DFT results

* TiZrS2Se2 in P-3m1: rev-vdW-DF2 electronic DOS in a window of about ±0.4 eV centered on the Fermi energy 0.296 states/eV per atom
* Hf2Nb3CrN6 in P3m1: DFT-r2SCAN net magnetization 0.21 μB/atom
* HfPd2O6 in P-31m: DFT (LDA) heat of formation -1.77 eV per atom
* CoV in Pm-3m: DFT-r2SCAN V/N 12.1 Å³/atom
* cubic titanium trialuminide, -3% uniaxial strain parallel to [110]: EAM (force field) V/N 16.4 Å³/atom
* Ti3TaNb2GeSi2 in Imm2: DFT-r2SCAN heat of formation -0.67 eV per atom
* TiFePd2 in I4/mmm: PET-OMat-S (machine-learned potential) heat of formation -0.40 eV per atom
* Zr5Cu2In in I4/mmm: SCAN+rVV10 electronic DOS in a window of about ±0.2 eV centered on the Fermi energy 0.824 states/eV per atom
* ordered Ba0.5Sr0.5O2 in C2/m, under 8 GPa pressure: sX-LDA calculated direct band gap 4.028 eV, median optical excitation energy 11.78 eV
* Hf4Ru3Zn in P4/mmm, at 2 GPa: DFT-HSE06 V/N 17.0 Å³/atom
* LuFeSi in Cmcm: DFT-r2SCAN (remark: doubtful: it relaxed to a cell whose proportions differ from the given one's by over 8%) net magnetization 0.54 μB/atom
* Mg5FeNi2O8 in P4/mmm: DFT-PBEsol (remark: not the ground state) net magnetization 0.46 μB/atom
* YGe3O6H3 in R3m: MACE-MPA-0 (machine-learned potential) C11 43.77 GPa, C12 41.81 GPa, C13 9.46 GPa, C33 30.45 GPa, C44 3.77 GPa
* Cd2HgZnS4 in Cm: DFT (LDA) me* 0.08 m_0
* ordered Ni3In0.5Al0.25Ga0.25 in I4/mmm, under biaxial strain of -2.4% in the (001) plane: DFT-r2SCAN electronic DOS in a window of about ±0.4 eV centered on the Fermi energy 0.693 states/eV per atom, spin polarisation in the vicinity of the Fermi level -47.99 %, maximum local spin moment 0.406 μB
* IrSbTe in P2_13, under biaxial strain of +1% in the (111) plane: DFT-PBEsol calculated direct band gap 1.009 eV
* Rb2FeF5 in P4/mmm, -3% uniaxial strain parallel to [001]: DFT-HSE06 net magnetization 0.00 μB/atom
* Fe4Pt3Ni in Pmmm: DFT-HSE06 K0 179 GPa
* wolframite-type GaTaO4 in P2/c, +2% biaxial strain in the (010) plane: DFT-HSE06 (remark: doubtful) directional harmonic mean hole mass ⟨1/mh*⟩⁻¹ 2.753 m_0
* V5Si in Cmmm, under biaxial strain of -1% in the (001) plane: DFT-r2SCAN unit-cell edge length a 4.038 Å, lattice parameter b 12.16 Å, lattice constant c 3.168 Å, ρ_calc 6.036 g/cm3, average distance from each atom to its closest neighbor 2.534 Å, min. Si–1NN distance 2.566 Å
* Co3Ni3Cu in Cm: HISS electronic DOS in a window of about ±0.2 eV centered on the Fermi energy 0.265 states/eV per atom, spin polarisation in the vicinity of the Fermi level -21.50 %, maximum local spin moment 2.151 μB
* Hf2ZrNi4Ge2Si2 in Immm: DFT-r2SCAN heat of formation -0.84 eV per atom
* Al3B3N3SbP2 in P31m, +1.5% biaxial strain in (0001), no Poisson relaxation: DFT-HSE06 calculated bandgap energy 1.23 eV
* TaNbV2C3 in R3m: HSE12s electronic DOS in a window of about ±0.2 eV centered on the Fermi energy 0.370 states/eV per atom